Computed values

Q: What does MACE-MPA-0 (machine-learned potential) give for tetragonal AgLu$_{2}$Pd (space group P4/mmm)?
A: The second-order elastic constant C$_{44}$ is 30.51 GPa, the ν$_{H}$ is 0.332, the isotropic aggregate V$_{P}$ is 3.305 km s⁻¹, the transverse sound velocity v$_{t}$ of the polycrystalline aggregate is 1.658 km s⁻¹ and the Debye temperature (elastic) is 198.8 K.

Task: estimate the PET-OMAD-S (machine-learned potential) result for chalcopyrite AgGaS2 (space group I-42d).
Answer: second-order elastic constant C$_{44}$ 23.45 GPa, ν$_{H}$ 0.365, isotropic aggregate V$_{P}$ 4.465 km s⁻¹, transverse sound velocity v$_{t}$ of the polycrystalline aggregate 2.056 km s⁻¹ and Debye temperature (elastic) 250.1 K
When AgGaS2 (I-42d) is measured, the C44 is 24.1 GPa (tetragonal, single crystal, 298 K), the Poisson's ratio is 0.37 and the Debye temperature is 255 K (single crystal).